Computed values

Calculations on Rh2O3(II)-type In2O3 ((001)-plane biaxial strain: +1.5%) with DFT (r2SCAN) yield a longest distance from O to its first shell of neighbours of 2.330 Å and a strain normal to the (001) plane of -1.302 %.
With DFT-PBEsol, we obtain for AgTeO [P1] (-2% biaxial strain in the (001) plane) a longest distance from O to its first shell of neighbours of 1.914 Å and a strain normal to the (001) plane of 2.775 %.
With DFT (r2SCAN), we obtain for Ba2Nb2O7 [C2/m] (at 4 GPa) a longest distance from O to its first shell of neighbours of 1.970 Å and a change in volume of -17.52 %.
Calculations on orthorhombic ZrMo2O8 [#31] ((001)-plane biaxial strain: -1.6%) with DFT (r2SCAN) yield a longest distance from O to its first shell of neighbours of 2.058 Å and a strain normal to the (001) plane of 1.211 %.